crystal	space group	case	functional	remark	result	experimental value
Mg₃RuO₅	No. 15	-	r²SCAN	-	density ρ 4.61 g/cm³; ΔE vs. competing phases 101 meV atom⁻¹; atomization energy per atom 5.13 eV/atom; N(E_F) 0.26 per eV per atom	-
Mn₂Cu₂ZnAl	No. 12	-	r²SCAN	-	density ρ 6.63 g/cm³; ΔE vs. competing phases 24 meV atom⁻¹; atomization energy per atom 3.39 eV/atom; N(E_F) 0.47 per eV per atom	-
TiMn2	R-3m	double counting: fixed, bands: r2scan, kelvin: 600	r2SCAN+DMFT at 600 K with a fixed double counting, paramagnetic	-	calculated paramagnetic-phase band gap from dynamical mean-field theory 0.0 eV; long-time μ_loc (DMFT) 0.67 Bohr magnetons; instantaneous local moment (DFT+DMFT) 2.12 Bohr magnetons	-
Y2Ni2O5	Pmc21	-	r2SCAN+U	-	calculated band gap E_g 2.38 eV	-
PtGa₂	No. 142	-	GGA-PBEsol	-	rigidity modulus 40 GPa; Young's modulus 109 GPa	-
La₂Be₂GaGe	No. 186	-	r²SCAN	-	maximum on-site magnetic moment 0.16 Bohr magnetons; magnetisation μ_0M 0.11 T; magnitude of the spin polarisation P at the Fermi energy 34 %	-
YTiN	No. 5	-	r²SCAN	the magnetic order is undecided	net magnetic moment μ 0.09 Bohr magnetons per atom	-
RbFeSiO4	P312	-	r²SCAN	-	density ρ 3.45 g/cm³; atomization energy per atom 5.44 eV/atom	-
CaGaSb2	Cm	-	r²SCAN	-	net magnetic moment μ 0.00 Bohr magnetons per atom	-
Ag2CuO2	Immm	-	r2SCAN+U	-	bulk modulus K 101 GPa	-
ordered BiSb₁.₅P₁.₅	No. 2	-	r2SCAN+rVV10	-	density ρ 6.22 g/cm³; ΔE vs. competing phases 44 meV atom⁻¹; atomization energy per atom 2.98 eV/atom; N(E_F) 0.06 per eV per atom	-
cubic K₂SiH₆	No. 225	-	the RPA on formation and cohesion (on r2SCAN's orbitals)	-	RPA-calculated E_form -0.23 eV/atom	-
Nd₂PdPb	No. 62	-	r²SCAN	4f moments left out; the magnetic order is undecided	maximum on-site magnetic moment 0.18 Bohr magnetons; magnetisation μ_0M 0.00 T; magnitude of the spin polarisation P at the Fermi energy 0.00 %; energy of the lowest non-ferromagnetic order relative to the ferromagnetic state -4 meV per magnetic atom	-
Fe2AlB2	Pbam	-	r²SCAN	-	heat of formation -0.32 eV/atom	-
Zr3O4NF	Amm2	-	r²SCAN	-	net magnetic moment μ 0.00 Bohr magnetons per atom	-
KTlBiF₆	No. 47	-	HSEsol	-	cell volume per atom 16.0 Å³/atom	-
ThC	No. 63	-	r²SCAN	-	heat of formation -0.22 eV/atom	ThC (Fm-3m): formation enthalpy -125.6 kJ/mol (298 K)
BaSr2MoSe6	I4/mcm	-	r²SCAN	the magnetic order is undecided	maximum on-site magnetic moment 1.27 Bohr magnetons; magnetisation μ_0M 0.00 T	-
Mn₂Au₃Si	No. 129	-	r²SCAN	-	cell volume per atom 16.1 Å³/atom	-
Mn₃Fe₃Si₂B	No. 189	double counting: fixed, bands: r2scan, kelvin: 600	r2SCAN+DMFT at 600 K with a fixed double counting	-	magnetic-ion contribution to the states at the poorer edge of the DMFT gap (0 if there is no gap or a wide band sets it) 0.00 %	-
rocksalt LiBr	-	-	r²SCAN	-	net magnetic moment μ 0.00 Bohr magnetons per atom	-
orthorhombic Li₂NiO₂	-	-	r2SCAN+U	-	rigidity modulus 57 GPa; Young's modulus 146 GPa	-
CuFeO₂F	No. 129	-	r2SCAN+U	-	density ρ 4.89 g/cm³	-
CoGeS3	I41/amd	-	r²SCAN	-	bulk modulus K 22 GPa	-
Ge	No. 122	(105)-oriented surface	r²SCAN	may be polar	surface energy per unit area 0.78 J m-2	Ge (Fd-3m): surface energy 1.06 J/m² ({111} implied)
AuScTe₃	No. 194	-	r2SCAN+rVV10	-	cell volume per atom 31.0 Å³/atom	-
Zr₂SiN₄	No. 62	-	r²SCAN	-	cell volume per atom 12.2 Å³/atom	-
W₆Co₆Si	No. 166	double counting: fixed, bands: r2scan, kelvin: 600	r2SCAN+DMFT at 600 K with a fixed double counting	-	magnetic-ion contribution to the states at the poorer edge of the DMFT gap (0 if there is no gap or a wide band sets it) 0.00 %	-
LaFe₄Si₂	No. 129	-	r²SCAN	-	maximum on-site magnetic moment 2.61 Bohr magnetons; magnetisation μ_0M 0.51 T; magnitude of the spin polarisation P at the Fermi energy 13 %; energy of the lowest non-ferromagnetic order relative to the ferromagnetic state -20 meV per magnetic atom	-
La2Sn2Te	I4/mmm	-	the RPA on formation and cohesion (on r2SCAN's orbitals)	from white Sn	RPA-calculated E_form -1.12 eV/atom	-
RbCr₈O₁₆	No. 85	-	r²SCAN	-	maximum on-site magnetic moment 1.88 Bohr magnetons; magnetisation μ_0M 0.71 T; magnitude of the spin polarisation P at the Fermi energy 100 %; energy of the lowest non-ferromagnetic order relative to the ferromagnetic state 17 meV per magnetic atom	-
CO₂	No. 136	-	derived from diffusion Monte Carlo on cohesion (with LDA's fixed nodes) and from the RPA on formation and cohesion (on r2SCAN's orbitals)	-	RPA underestimate of E_coh 0.35 eV/atom	-